Q: What does r2SCAN+rVV10 give for perovskite CaTiO$_{3}$ with 1 Ca replaced by Cd in a supercell of 8 formula units (relaxed to zero stress, space group Pm, pseudocubic lattice a ≤ b ≤ c) (remark: not checked against measurements)?
A: The lattice parameter along the a axis is 3.802 angstrom, the b-axis lattice constant is 3.808 angstrom, the length of lattice vector c is 3.814 angstrom and the volume per f.u. is 55.21 Å³.

Q: What does LAK on r2SCAN geometries give for a Ga atom (bonded to 4 O; 3.28 Å from the defect) at interstitial H (charge -1; as H on metal; nearest metals Ga at 1.6 Å, Ga at 3.3 Å, Ga at 3.4 Å, Ga at 3.5 Å and Ga at 3.5 Å) in amorphous Ga-Zn oxide (Ga:Zn = 2:1) (remark: such values missed their lab check; a learned potential made the glass; usually not the lowest form at this charge)?
A: The ⁷¹Ga quadrupole coupling C_Q (eQV_zz/h) is 19.3 MHz.

Q: What does HISS + transition-state theory with r2SCAN prefactors give for a doubly H-occupied O vacancy in amorphous indium gallium zinc oxide (In:Ga:Zn = 1:3:6) (per-site values, averaged) (remark: a learned potential made the glass; not checked against measurements; a larger cell would probably lower r2SCAN's barrier at some sites)?
A: The log10 of the lowest-barrier hop rate per second, two H on metals → H$_{2}$, charge 0, 100 °C is -5.4, the log10 of the lowest-barrier hop rate per second, two H on metals → H$_{2}$, charge 0, 250 °C is 0.0 and the log10 of the lowest-barrier hop rate per second, two H on metals → H$_{2}$, charge 0, 400 °C is 2.9.

Task: estimate the transition-state theory on RPBE with r2SCAN+rVV10's prefactor result for In/Cu(111) (single adatom, B step, triangular microfacet) (remark: the same calculation in r2SCAN+rVV10 missed its lab check on barriers).
Answer: hop frequency per pathway along the bottom of the step at 25 °C 1.8e+09 s⁻¹, hop frequency per pathway along the bottom of the step at 100 °C 7.2e+09 s⁻¹, hop frequency per pathway along the bottom of the step at 250 °C 3.4e+10 s⁻¹ and hop frequency per pathway along the bottom of the step at 400 °C 8.1e+10 s⁻¹

Q: What does ωB97M-V/SMD//B3LYP-D4 give for the second intermediate in the aqueous cleavage of the Si-N bond of Si(OH)3-NHSiH3 (a cluster model of silicon nitride) by HF2⁻ (4 further explicit waters, etchant at 1 mol/L, associative path; at this point: adduct)?
A: The Wiberg bond index of the Si–N bond to the leaving group is 0.41, the central Si atomic charge (IAO) is 1.89 e, the IAO charge on the leaving N is -0.95 e and the WBI of the newly formed Si–F bond is 0.51.

Task: estimate the HSE06-D3(BJ)//r2SCAN+rVV10 result for the etch step (*GeH)(*Si)2Si(OH) + HF(g) + HF(g) → (*Si)2SiF(OH) + *GeH2 + HF(g) (HF breaking the Si-Ge dimer bond, with a second HF as the proton's relay) on (100)-oriented Si$_{0.5}$Ge$_{0.5}$ with every surface dimer passivated as Si–OH and Ge–H, on alternate sides of the dimer row (reactant geometry at Si: r(Si–O) = 1.66, r(Si–Si) = 2.35 and 2.36, r(Si–Ge) = 2.47 Å, scissile bond 2.47 Å, A$_{cell}$ = 1.22 nm²) (remark: not checked against measurements; one random arrangement of the alloy).
Answer: pre-reaction coadsorption energy of the two molecules (negative values indicate binding) -1.33 eV, relative energy of the separated products (separated reactants = 0) -1.32 eV, net energy change from separated reactants to separated products at the best site located -1.37 eV, reaction energy from separated reactants to adsorbed products -1.72 eV and desorption energy of the gas-phase product 0.41 eV

Task: estimate the DFT-r2SCAN result for C on Si's site next to interstitial Fe in diamond cubic Si (Fd-3m) (net spin 3 μB at charge +1 and 2 μB at charge 0, in a metastable form at charge 0) (remark: the pair isn't bound at some charges).
Answer: configuration coordinate displacement ΔQ for the +1/0 transition 1.34 amu^½ Å and maximum atomic displacement between charge states +1 and 0 0.08 angstrom

Task: estimate the HISS + transition-state theory with r2SCAN prefactors result for H_i in a-In-Sb-O (In:Sb = 5:1) (per-site values, averaged) (remark: a learned potential made the glass; not checked against measurements).
Answer: log10 proton-transfer rate constant (s⁻¹) at 100 °C, O–H···O → O···H–O, lowest-barrier hop, q = +1 4.0, log10 proton-transfer rate constant (s⁻¹) at 250 °C, O–H···O → O···H–O, lowest-barrier hop, q = +1 6.5 and log10 proton-transfer rate constant (s⁻¹) at 400 °C, O–H···O → O···H–O, lowest-barrier hop, q = +1 8.0

Q: What does r2SCAN with HSE06 band edges give for interstitial Ag in YAG (Y3Al5O12) (Ia-3d) (with the pure elements as reservoirs) (remark: a lower state may be missing; not checked against measurements)?
A: The defect formation energy at mid-gap is 5.74 eV and the equilibrium charge state for a mid-gap Fermi level is 1 e.

Q: What does ωB97X-D3(BJ) give for the pre-reaction complex of the gas-phase protolysis MoO(OH)$_{2}$Cl$_{2}$ + H$_{2}$O → MoO(OH)$_{3}$Cl + HCl (singlet state)?
A: The H-Cl bond distance (bond that forms during the reaction) is 2.69 angstrom and the MBO of the H–Cl bond that forms in the reaction is 0.00.

Task: estimate the r2SCAN+rVV10 on rev-vdW-DF2 geometries result for an ordered monolayer of the thiol C6HF5S (R-SH → RS* + ½ H2, R = pentafluorophenyl) on adsorbate-free Ni(111) surface (molecules packed at 2.75 per nm², 1 to a cell) (remark: not checked against measurements; uncertain by about 0.2 μB; a lower structure may have been missed).
Answer: change in the ferromagnetic slab's spin magnetic moment on monolayer formation -0.6 μB per molecule

Task: estimate the rev-vdW-DF2 on r2SCAN+rVV10 geometries result for one CH4 molecule in a-As$_{2}$Se$_{3}$ (at one cell's bottleneck, in a ring of 6 As and 5 Se atoms, centred 2.08 Å from the nearest atom of the undisturbed glass, closest contact H to As 2.60 Å) (remark: not checked against measurements; a learned potential made the glass; one of the path's saddles is unconfirmed, so the barrier may be too low; a lower path may be missing).
Answer: gas permeation barrier, taken as the maximum insertion energy along the easiest path through the glass with respect to the free gas 1.13 eV and diffusion barrier (highest point on the lowest-barrier path through the glass, relative to the lowest-energy site) 1.12 eV

Q: What does transition-state theory on rev-vdW-DF2 with r2SCAN+rVV10's prefactor give for a single Hf adatom on bare CoSi2(111), ending in a Si-Co-Si trilayer (remark: the same calculation in r2SCAN+rVV10 missed its lab check on barriers)?
A: The hop frequency per pathway in the easiest direction at 25 °C is 2.2e-13 s⁻¹, the hop frequency per pathway in the easiest direction at 100 °C is 2.5e-08 s⁻¹, the hop frequency per pathway in the easiest direction at 250 °C is 0.015 s⁻¹ and the hop frequency per pathway in the easiest direction at 400 °C is 25 s⁻¹.

Q: What does HSE06 on r2SCAN geometries give for Cu_i at the As-terminated core of the 30° Shockley partial in AlAs (F$\bar{4}$3m) (Burgers vector 1/6⟨112⟩, line along ⟨110⟩, glide plane (111), core structure: glide set, with its core atoms paired along the line, one defect per 16.1 Å of line) (remark: the same calculation in r2SCAN missed its lab check in Si; includes the potential of a charged line, which depends on the cell)?
A: The dislocation binding energy with the Fermi level at the middle of the band gap, positive if attractive, defect charge +1 in the bulk and -1 at the dislocation core is 1.03 eV, the E$_{b}$ to the dislocation (q = +1, E$_{b}$ > 0 attractive) is -0.10 eV and the E$_{b}$ to the dislocation (q = -1, E$_{b}$ > 0 attractive) is 3.23 eV.

Q: What does harmonic transition-state theory on optB88-vdW//rev-vdW-DF2 give for the reaction MoO2(acac)2* → MoO2(CH3C(O)CHC(CH2)O)(acac)* + H* on Mo(321) precovered with 5.4 CO per nm² (1.67 nm² cell, acac: acetylacetonate) (remark: the same calculation in rev-vdW-DF2 missed its lab check on clean surfaces' barriers; the surface itself rearranges; the layer rearranges into a higher form than its reference, and a lower one may exist; may be too fast, as any rise to the separated fragments isn't counted)?
A: The log10 k$_{fwd}$ (s⁻¹) at 200 °C is 2.9, the log10 k$_{fwd}$ (s⁻¹) at 300 °C is 4.6, the log10 k$_{fwd}$ (s⁻¹) at 400 °C is 5.9 and the common logarithm of the reaction probability per surface collision from the gas phase at 300 °C, layer blocking not included is 0.0.

Q: What does rev-vdW-DF2 on r2SCAN+rVV10 geometries give for one Cl atom on free-standing graphene with a divacancy whose 4 rim atoms are replaced by N and O in turn (remark: r2SCAN+rVV10 missed the one such barrier measured; bonds of the sheet break open; the atom probably desorbs more easily than it passes; partly strain, at r2SCAN+rVV10's lattice constant)?
A: The sheet-crossing barrier E$_{b}$ referenced to the landing site is 2.56 eV.